Computed values

## RuPt<sub>5</sub> (space group C2/m)
GGA-PBEsol results
volume: 15 Å³ per atom

## Cu<sub>2</sub>CdGeS<sub>2</sub>Te<sub>2</sub> (space group Fmm2)
r2SCAN meta-GGA results
volume: 24 Å³ per atom

## AgCuAl2Te4 (space group I-4), +1% biaxial strain in the (100) plane
optB88-vdW results
volume: 30 Å³ per atom

## In<sub>2</sub>Ga<sub>2</sub>Sb<sub>3</sub>As (space group P3m1), -3% biaxial strain in the (0001) plane
HSE06 hybrid DFT results
volume: 29 Å³ per atom

## Ca<sub>2</sub>CdPd<sub>2</sub> (space group C2/m)
r2SCAN+D3(BJ) results
volume: 22 Å³ per atom

## Cs<sub>3</sub>KSe<sub>2</sub> (space group P-4m2)
vdW-DF results
volume: 48 Å³ per atom

## MgZn<sub>3</sub>Zr<sub>4</sub>Rh<sub>4</sub> (space group I4mm), -2.4% uniaxial strain along [001]
r2SCAN+rVV10 results
volume: 16 Å³ per atom

## InGa<sub>5</sub>B<sub>2</sub>Sb<sub>8</sub> (space group R3m), -3% uniaxial strain along [11-20]
r2SCAN+D3(BJ)-ATM+SOC results
volume: 26 Å³ per atom